First-principles data

tetragonal molybdenum disilicide [No. 139], native molybdenum interstitial, interstitial void site, not a split interstitial, lowest-energy configuration found by RPBE + dilute-defect thermodynamics (remark: not checked against measurements; may not be converged with the cell's size) → effective (Arrhenius) formation energy at 300 °C (stoichiometric crystal) 9.37 eV, effective (Arrhenius) formation energy at 300 °C (0.2 at.% excess Mo) 6.13 eV, effective (Arrhenius) formation energy at 300 °C (0.2 at.% excess Si) 11.48 eV